| Crystal | Symmetry | Theory | Energy of formation [eV/atom] |
|---|---|---|---|
| Nb₂W₃Si₃C₈ | P3m1, trigonal | SevenNet-l3i5 (machine-learned potential) | 0.21 |
| Zr₂Ru₂Ir₃Rh | Fmmm, orthorhombic | r2SCAN meta-GGA | -0.61 |